Simulation summary

Calculations on N_O in amorphous In-Ga-Zn-O (In:Ga:Zn = 2:3:1) (O site, d(O–Ga) = 1.87, 2.04 Å and d(O–In) = 2.26, 2.41 Å in the defect-free cell, E$_{F}$ = E$_{CBM}$, chemical potentials from ½N$_{2}$ and ½O$_{2}$) with r²SCAN (remark: a learned potential made the glass; not checked against measurements, and a related check on crystals missed; one site in one model; may include the glass's own relaxation) yield a formation energy (charge +1) of 5.94 eV and a formation energy (charge -1) of 3.82 eV. Calculations on (O$_{2}$)_i in amorphous In–Ga–Zn–O (In:Ga:Zn = 5:1:6) (E$_{F}$ = E$_{C}$, O$_{2}$ gas reference, site bordering a void, molecular O$_{2}$ with S = 1 for q = 0, O–Zn bond length 2.27 Å, other O without metal bonds) with HSE06 (remark: a learned potential made the glass; not checked against measurements, and a related check on crystals missed; without dispersion; one site in one model) yield a formation energy (charge 0) of 1.17 eV, a formation energy (charge -1) of 0.48 eV and a formation energy (charge -2) of 0.10 eV. Calculations on an N vacancy near the interface of SiO2 on GaN(1-100) (0.6 Å into the GaN from interface 2, at a site bonded to 3 Ga + 1 Si, Fermi level at the VBM of GaN, against N2 molecules) with r²SCAN (remark: one site in one model; not checked against measurements) yield a formation energy (charge -1) of 6.47 eV. Calculations on a neutral missing Si atom in nickel monosilicide [Pnma] (Δμ$_{i}$ ≤ 0 and vacancy E$_{f}$ ≥ 0 as the only bounds on the rich limits, no limits from other compounds) with PBEsol on r2SCAN geometries (remark: not checked against measurements) yield a formation energy (Ni-rich) of 0.90 eV and a formation energy (Si-rich) of 2.08 eV.